Calculated properties

compound, symmetry, system, method, remark, result
HfSiO4, I41/amd, "La on Hf's site next to La on Hf's site, charge -1, spin 1/2, about C2h symmetry, nucleus: Si with 4 O at 1.60 to 1.61 Å, 1.61 Å from the atom with the most spin, mean of 2 alike", PBEsol on HSE06 geometries, -, local spin population from Voronoi analysis -0.004 electrons
dangling bond of C3≡Si• type near the SiO2/4H-SiC(11-20) interface, -, "0.8 Å into the 4H-SiC from interface 1, total charge +1, reaction: Si-H + H in a bond of the channel → bare Si + H2", DFT-HSE06, one path at one site in one model; the bonds that change differ from those named; the H2 is bound to the site; may include a change elsewhere in the stack; this method missed its lab check, "initial-state energy relative to the neutral dangling bond, gas-phase H2 and a hole at the 4H-SiC valence-band maximum -2.02 eV; relative energy of the transition state, referenced to the neutral dangling bond, gas-phase H2 and a 4H-SiC VBM hole -0.95 eV; energy of final state w.r.t. neutral dangling bond + gas-phase H2 + hole at the valence band top of 4H-SiC -1.79 eV"
Ni2Al3, No. 164, "Co diffusing by the vacancy mechanism, replacing aluminum, with an aluminum-site vacancy as its partner", DFT-r2SCAN, not checked against measurements; the host rearranges differently round the pair and the lone vacancy; in the lowest pair an atom of Ni has filled the Al vacancy and left its own site empty, binding energy of the solute–vacancy pair (positive values mean binding) 0.06 eV
reaction TiCl4* + Al* → TiCl3* + AlCl* on Al-terminated γ-TiAl(110) precovered with 17.5 Al per nm², -, 1.37 nm² of surface per periodic cell, harmonic transition-state theory on rev-vdW-DF2, "this method missed its lab check on clean surfaces' barriers; the barrier may be too low, as DFT didn't follow the whole path; DFT didn't follow the whole path; may be too fast, as any rise to the separated fragments isn't counted", "common logarithm of the rate constant of the forward reaction in s⁻¹ per site, at 200 °C and unit coverages 10.0; common logarithm of the rate constant of the forward reaction in s⁻¹ per site, at 300 °C and unit coverages 10.6; common logarithm of the rate constant of the forward reaction in s⁻¹ per site, at 400 °C and unit coverages 11.0"
the reaction Ir(CH2CHCH2)3* + O* → Ir(CH2CHCH2)2(CH2CHCH)* + OH* on Ir(111) precovered with 7.4 O per nm², -, 1.61 nm² cell, rev-vdW-DF2, "this method missed its lab check on clean surfaces' barriers; the barrier may be far too high, as the path may not begin at the reactant's lowest pose; it binds differently on the clean surface; the clean surface's cell may differ in width", "TS energy shift, covered minus clean surface, gas-referenced 1.29 eV"
gas-phase dissociative ionization e⁻ + AsH(NEtMe)2 → AsH(NEtMe)⁺ + NEtMe + 2 e⁻, -, -, CCSD(T)//ωB97X-D3(BJ), not checked against measurements, reaction threshold energy from thermochemistry at 0 K 8.94 eV
a-InGaZnO4 (cooling rate 3 K/ps), -, "O atom (neighbours In at 2.09 Å (which has 6 O), In at 2.10 Å (5 O), In at 2.11 Å (6 O)), melt-quench model no. 8, without defects, 1 eV smearing, energy calibration from the experimental ZnO peak position", r2SCAN with half a core hole, not checked against measurements; a learned potential made the glass, O K-edge absorption intensity at the top of peak 1 of 3 (as a cross section) 1.30 Mb; O K-edge XAS peak cross-section (peak 2 of 3) 1.08 Mb; O K-edge NEXAFS cross section at the 3rd of 3 maxima 0.42 Mb
W, No. 229, "periodically ordered alloy containing 1 Ti_W per 16 W lattice sites, uncharged W15Ti ordered cell, symmetry Pm-3m, pulled along [100] under uniaxial stress", DFT-r2SCAN, -, bond length d of the most stretched W–W pair at a tensile strain of 0% 3.169 Å; bond length d of the most stretched W–W pair at a tensile strain of 1% 3.202 Å; bond length d of the most stretched W–W pair at a tensile strain of 2.5% 3.251 Å; bond length d of the most stretched W–W pair at a tensile strain of 5% 3.334 Å; bond length d of the most stretched W–W pair at a tensile strain of 7.5% 3.417 Å; bond length d of the most stretched W–W pair at a tensile strain of 10% 3.502 Å
OH⁻/N(CH3)4⁺ etching of the Ge-H bond of the Ge(SiH3)3-H cluster (model for SiGe) in water, -, "direct mechanism with no adduct intermediate, 3 additional explicit waters, preformed etchant complex at 1 mol/L", ωB97M-V/C-PCM//B3LYP-D4, "this method missed its lab check; rough, as its top isn't a saddle; ωB97M-V's barriers for Ge and SiGe are far above those from measured etch rates", "effective activation Gibbs energy at 25 °C (maximum rise above the lowest preceding minimum, reactants included) 120.3 kJ/mol; log10(k_Eyring/s⁻¹) per bond at 25 °C with 1 mol/L pre-associated etchant -8.3"
"ZrF4 (β polymorph), (-111) surface", -, "reaction ZrH3* + F* + H2(g) → ZrH4* + HF(g) at a top Zr atom (originally bonded to 6 F), simulation cell with a 1.80 nm² cross-section parallel to the surface", RPBE//r2SCAN+rVV10, not checked against measurements, reaction energy of the ligand uptake step 1.19 eV
amorphous Ga-Zn oxide (Ga:Zn = 2:1), -, "Zn atom (with a share of the trapped electrons; neighbours O at 2.01, 2.01 and 2.23 Å; nearest metal Ga at 2.49 Å; 1.6 Å from the defect) at an O vacancy (charge 0; the missing O was bonded to 2 Ga and 1 Zn; nearest metals Zn at 1.6 Å, Ga at 1.7 Å, Ga at 2.4 Å, Ga at 3.1 Å and Ga at 3.2 Å)", DFT-r2SCAN, such values missed their lab check; a learned potential made the glass, ⁶⁷Zn quadrupole coupling constant (C_Q) 24.6 MHz; η (EFG) 0.24
gas-phase oxygen transfer NbCp(CO)3 + N2O → NbOCp(CO)3 + N2, -, -, ωB97X-D3(BJ), -, "ΔSr(T = 298 K, P = 1 bar) 7.7 J/(mol K); ZPE correction to ΔH_rxn -9.5 kJ/mol"
"NiSi(010) (clean surface, Pnma indexing, b = shortest axis)", -, "surface Si atom (bonded to 4 Ni and Si, and to Cl of the adsorbate; level with the adsorbate-free surface's top heavy atom) beside intact adsorbed AlMeCl2, at a coverage of 0.89/nm²", r2SCAN on r2SCAN+rVV10 geometries, "the thin slab distorts; the surface is metastable, as it has a lower form; at best metastable, as a reacted form is lower", "ground-state q_Bader(Si) 0.65 e; net Bader charge of the core-ionized silicon atom, core-hole charge included -0.12 e"
V2N, No. 162, "Sb diffusing by the vacancy mechanism, replacing vanadium, with a vanadium-site vacancy as its partner", PBEsol on r2SCAN geometries, not checked against measurements; the host rearranges differently round the pair and the lone vacancy, binding energy of the solute–vacancy pair (positive values mean binding) 2.13 eV
bare α-Al2O3(0001), -, "C atom (in C2H6ClSi; bonded to 3 H and Si; C-Si 1.88 Å) of reacted SiMe2Cl2 (split into C2H6ClSi (on O) and Cl (on Al)), coverage 0.73 per nm²", PBEsol ΔSCF on r2SCAN+rVV10 geometries, "its lab check passed, but had no case like this; other products may be lower", "EB(C 1s) (adsorbate-free surface E_vac = 0, calibrated to one experimental line) 289.57 eV"
free-standing (001) slab of polar orthorhombic (Pca21) ZrO2 with 6 cation layers, -, "c-axis polar slab, 1×2 periodicity, 2 × (OH⁻ on the positive, H⁺ on the negative face), 1 Y_Zr plus 1 H_i per 53 Å² cell, dopants in the top cation layer of the P+ surface", LDA on r2SCAN+rVV10 geometries, not checked against measurements; includes a lasting rearrangement of the host; sensitive to the arrangement of H, Δ[E_vac(+P face) − E_vac(−P face)] on doping -0.51 eV
monoclinic HfO2(010) between Mo(110) electrodes with 5.6 more O per nm², -, O atom (bonded to 1 Hf at 2.10 Å and 3 Mo at 2.11 to 2.29 Å; 2.2 Å from the defect's centre; 1.5 Å into the monoclinic HfO2(010) from the electrode's outer plane) at an O vacancy (1.7 Å into the monoclinic HfO2(010) from the electrode's outer plane) in a stack, LAK ΔSCF on r2SCAN geometries, atoms' shifts narrowly missed their lab check; one small model of the interface; the oxide's binding energies are probably too high, "O 1s BE (vs. EF, calibrated to one measured line) 530.62 eV"
the reaction Ru(acac)3* → Ru(acac)2* + acac* on Ru(0001) precovered with 5.0 CH3 per nm², -, "1.59 nm² cell, acac: acetylacetonate", optB88-vdW//rev-vdW-DF2, "the same calculation in rev-vdW-DF2 missed its lab check on clean surfaces' barriers; the barrier may be too high, as the path starts above the reactants' lowest state; a lower path may have been missed", "intrinsic activation energy of the surface step, from the adsorbed reactant 1.81 eV; Ea,app (from the gas-phase reactant) 0.21 eV"
GaSb(110) surface without adsorbates, -, "reaction SiH4(g) → SiH3* + H* (dissociative adsorption; SiH3 goes to the Ga atom and H to the Sb atom) at two bonded surface atoms (bare Ga and bare Sb), cell cross-section 1.58 nm² parallel to the surface", rev-vdW-DF2//r2SCAN+rVV10, not checked against measurements, "adsorption energy of the reactant before it reacts (negative values mean binding) -0.27 eV; energy of reaction, from isolated reactants to product 0.27 eV; E(product, best site found) − E(separated reactants) -0.32 eV"
fluorine incorporated in place of oxygen in an amorphous Ga-Zn-O network (Ga-to-Zn ratio of 5 to 1), -, in place of an O atom that had two Ga neighbors at 1.84 and 1.86 Å and one Zn neighbor at 2.03 Å, DFT-r2SCAN, "a learned potential made the glass; not checked against measurements; one site in one model; one of its charges may have a lower form; the ion has left its site, so it's more like an interstitial near a neutral vacancy; it settled at another place or with other bonds", transition level ε(+1/-1) measured down from the CBM -0.20 eV
substitutional I at a top-layer Si site of the Si/Ti-terminated TiSi(210) surface, -, "in the b < c < a setting, I leaves the lattice site during relaxation", BEEF-vdW on rescaled rev-vdW-DF2 geometries, the same calculation in rev-vdW-DF2 missed its lab check on pure metals, I_Si defect formation energy with chemical potentials fixed by gas-phase HI minus ½ H2 for I and the elemental solid for Si -0.59 eV; segregation energy ΔE_seg referenced to a like site 5.0 Å beneath the surface (negative values favour this site) -4.72 eV
reactant complex of the gas-phase abstraction Rh(MeCp)(chd) + Br → Rh(cyclo[C(CH2)CHCHCHCH])(chd) + HBr, -, "doublet; chd: 1,3-cyclohexadiene", r2SCAN-D4//ωB97X-D3(BJ), not checked against measurements, enthalpy change from the free reactants at 298 K -119.2 kJ/mol
amorphous In-Ga oxide (In:Ga = 1:1), -, "Ga atom (bonded to 4 O; 3.25 Å from the defect) at interstitial H (charge -1; as H on metal; nearest metals In at 1.8 Å, Ga at 2.9 Å, Ga at 3.0 Å, Ga at 3.2 Å and Ga at 3.3 Å)", DFT-r2SCAN, "not checked against measurements; a learned potential made the glass; usually not the lowest form at this charge; without the cell's charged background, about 0.2 eV higher per unit of positive charge; with the core hole its sign may differ", "initial-state gallium 1s core-electron binding energy minus its mean value in the film without defects 0.39 eV; Ga 1s BE shift (initial state only, same atom, defective minus pristine) 0.03 eV"
amorphous ternary oxide containing indium and zinc in a mole ratio of 1 to 3, -, "O atom (bonded to 2 In and 2 Zn; to 1 In and 2 Zn without the defect; 3.33 Å from the defect) at interstitial H (charge +1; as a hydroxyl; nearest metals Zn at 2.3 Å, Zn at 2.5 Å, In at 2.6 Å, In at 2.9 Å and Zn at 2.9 Å)", DFT-r2SCAN, such values missed their lab check; a learned potential made the glass; includes a lasting rearrangement of the glass, NQCC C_Q for ¹⁷O 3.12 MHz; η (EFG) 0.26
distorted form of the adsorbate-free c-TaN(100) surface, -, "Si atom (bonded to 3 H and Si) of intact adsorbed Si2H6, at a coverage of 0.65/nm²", RPBE ΔSCF on r2SCAN+rVV10 geometries, "not checked against measurements; the thin slab distorts; the surface is metastable, as it has a lower form; the slab is probably too thin, so it may be 0.4 eV off; at best metastable, as a reacted form is lower", Si 2p3/2 binding energy shift with respect to Si bound to 3 H and another Si in gaseous Si2H6 (adsorbate-free surface's work function added) -2.73 eV
luzonite Ga3AlAs4, P-43m, "Ag on Al's site, an ordered alloy", r2SCAN with HSE06 band edges, -, zero-phonon line for hole capture in charge state -2 0.84 eV
"Ru(CO)5/RuAl(100) (Al termination, CH3CH(CH2)CH3 precoverage 3.1 nm⁻²)", -, 1.61 nm² of surface per periodic cell, optB88-vdW//rev-vdW-DF2, the same calculation in rev-vdW-DF2 missed its lab check on clean surfaces, adsorption energy E_ads (negative = bound) -1.83 eV; weakening of adsorption relative to the clean surface (positive if weaker) 0.32 eV
(111) face of bare rhodium, -, "ordered monolayer of the phosphonic acid C4H11O3P (R-PO(OH)2 → RPO3H* + ½ H2, R = butyl), surface density 4.02 molecules per nm², 1 in each cell", rev-vdW-DF2, this kind of calculation missed its lab check, "ML thickness (top atom of uncoated substrate to top atom of film, leaving out H) 6.3 Å"
HfZrO4, No. 7, "Sc_Hf, polar orthorhombic phase, Hf and Zr in alternate (001) planes, charge +1, spin 1, about C1 symmetry, nucleus: O with 1 Hf at 2.03 Å, 1 Sc at 2.14 Å and 1 Zr at 2.15 Å, 2.65 Å from the atom with the most spin", DFT-HSE06, "a lower, rearranged state exists", ¹⁷O A-tensor eigenvalue of smallest magnitude 0.07 MHz; ¹⁷O A-tensor eigenvalue of intermediate magnitude -5.42 MHz; ¹⁷O A-tensor eigenvalue of largest magnitude -14.1 MHz; core spin-polarisation contribution to A_iso(¹⁷O) 5.31 MHz
"stepped Si(001)-(2×1) with rebonded SB steps, H-terminated except at the reaction site", -, "reaction SnH4(g) → SnH3* + H* (dissociative adsorption) at the two atoms of the upper terrace's last dimer (bare Si and bare Si), cell cross-section 4.73 nm² parallel to the surface", HSE06-D3(BJ)//r2SCAN+rVV10 with a CCSD(T) cluster correction, not checked against measurements, "adsorption energy of the reactant before it reacts (negative values mean binding) -0.29 eV; energy of reaction, from isolated reactants to product -2.55 eV"
beta-Ga2O3, -, "V_Ga-H_i pair, at the Ga site with 4 O neighbors (average distance 1.84 Å), spin moment 1 μB in the +1 charge state and 2 μB in the 0 charge state, with the +1 charge state in a metastable structure", HISS, may be a broken-symmetry spin state; one charge is never the lowest (negative U); the spin is unsure; this method missed its lab check, transition level ε(+1/0) measured from the VBM 1.58 eV; transition level ε(+1/0) measured down from the CBM 3.81 eV
aqueous cleavage of the Hf-N bond of Hf(NH2)3-NHHf(NH2)3 (a cluster model of a nitrogen-rich nitride of Hf) by F⁻, -, "3 extra explicit H2O, [etchant] = 1 M, incoming ligand coordinates to the metal first", PBE0-D3(BJ)/SMD//B3LYP-D4, "this method missed its lab check; the change with temperature is unreliable; another path, with a much lower barrier, may be taken instead; the metal has fewer neighbors than in many solids, so may react far more easily than its film; the metal may hold too few waters; ωB97M-V's barriers on metals are below measured ones; forms with a further bridge, which can be much lower, were left out", lg(k/s⁻¹) per bond from Eyring theory at 80 °C and c(etchant) = 1 mol/L 5.4